With HSE06 on r²SCAN geometries, we obtain for an O atom (bonded to 1 In and 2 Ga; 3.00 Å from the defect) at an O vacancy holding two H (charge +2; as one H on metal and a hydroxyl; the missing O was bonded to 2 In, 1 Ga and 1 Zn; nearest metals Ga at 1.7 Å, Zn at 2.2 Å, In at 2.3 Å, In at 2.3 Å and In at 3.7 Å) in amorphous InGaZnO4 (cooled at 270 K/ps) (remark: such values missed their lab check; a learned potential made the glass) a ¹⁷O C_Q of 4.10 MHz.